Calculated properties

an isolated pair of neutral I and Lu atoms, lowest electronic state found, relative to the separate atoms
functional: scalar-relativistic CCSD(T)
remark: not checked against measurements
interaction energy (1.2 Å apart): 131.1 eV
interaction energy (1.3 Å apart): 88.73 eV
interaction energy (1.4 Å apart): 61.05 eV
interaction energy (1.5 Å apart): 42.20 eV
interaction energy (1.6 Å apart): 28.41 eV
interaction energy (1.8 Å apart): 11.45 eV

isolated neutral He–Xe atom pair, zero of energy at infinitely separated atoms, lowest electronic state obtained
functional: scalar-relativistic r²SCAN
remark: this method missed its lab check on noble gases' repulsion below 80 eV
interaction energy (0.8 Å apart): 70.06 eV
interaction energy (0.9 Å apart): 47.16 eV
interaction energy (1 Å apart): 33.11 eV
interaction energy (1.1 Å apart): 24.10 eV
interaction energy (1.2 Å apart): 17.93 eV
interaction energy (1.3 Å apart): 13.47 eV